First-principles data

We ran HSE06 on InGaAs2 [R3m, rhombohedral] (constrained to the InGaP2 lattice) and found that its calculated smallest direct gap is 0.858 eV. In experiments on Ga0.5In0.5As (alloy, F-43m), the band gap is 0.72 eV (polycrystal, 300 K, direct, n = 5e16 to 2.5e18 cm-3, photoconductivity).